Computed values

| Crystal | Theory | Remark | Thermochemical threshold energy at 0 K [eV] |
|---|---|---|---|
| Cl⁻ + MoCl2Br⁺ ion-pair channel of gas-phase MoCl3Br under electron impact | CCSD(T)//ωB97X-D3(BJ) | not checked against measurements; some of this molecule's thresholds have a large triples correction | 8.69 |
| gas-phase EI fragmentation ScCl3(OH2) + e⁻ → [ScCl2(OH2)]⁺ + Cl + 2e⁻ | B2GP-PLYP-D3(BJ)//ωB97X-D3(BJ) | not checked against measurements | 11.51 |
| gas-phase dissociative ionization e⁻ + SnHMe2 → SnMe2 + H⁺ + 2 e⁻ | B2GP-PLYP-D3(BJ)//ωB97X-D3(BJ) | not checked against measurements | 15.41 |
| F⁻ + TiOF⁺ ion-pair channel of gas-phase TiOF2 under electron impact | CCSD(T)//ωB97X-D3(BJ) | not checked against measurements; some of this molecule's thresholds have a large triples correction | 10.86 |
| gas-phase ion-pair formation e⁻ + Bi(OMe)3 → Bi(OMe)2⁻ + OCH3⁺ (rearranged) + e⁻ | ωB97M-V//ωB97X-D3(BJ) | not checked against measurements | 8.34 |
| reaction WHF(g) + e⁻ → WH⁻(g) + F(g) | PBE0-D3(BJ)//ωB97X-D3(BJ) | not checked against measurements | 4.74 |
| H⁻ + B(OH)⁺ ion-pair channel of gas-phase BH(OH) under electron impact | B2GP-PLYP-D3(BJ)//ωB97X-D3(BJ) | not checked against measurements | 11.41 |
| F⁻ + IrCl3⁺ ion-pair channel of gas-phase IrFCl3 under electron impact | ωB97M-V//ωB97X-D3(BJ) | not checked against measurements; a ground state's spin is unsure | 9.30 |